BaAuI (space group Pnma) | r²SCAN+rVV10 | D_calc: 7.29 g/cm3 | cohesive energy (E_coh): 3.82 eV per atom
monoclinic La₄RhTe₃ (space group #13) | r²SCAN+rVV10 | K0: 52 GPa
VSbO4 (space group C2/c) | HSE06 | calculated direct band gap: 3.23 eV | bandgap calculated with spin–orbit coupling (SOC): 3.19 eV
LiSbF6 (space group R-3) | r2SCAN | ΔEf: -2.7 eV per atom
NiAs-type magnesium selenide(202̄3) slab (space group #194) | r2SCAN | surface energy: 0.7 J m-2
orthorhombic RaNbO₃ (space group #38) | r²SCAN+rVV10 | ΔEf: -3.1 eV per atom
trigonal Mg₂Al₂Ge₂O₉ (space group #165) | r2SCAN | ΔEf: -2.6 eV per atom
monoclinic Ru₃IrTe₈ (space group #10) | r2SCAN | K0: 114 GPa